When AlAs (F-43m, No. 216) (tensile axis ∥ [221], all other σ_ij = 0) is calculated with DFT (r2SCAN), the smallest aluminum–arsenic separation at maximum stress between atoms that were neighbours at zero strain is 2.45 angstrom and the longest Al-As distance at maximum stress among pairs that are neighbours in the undeformed lattice is 2.84 angstrom.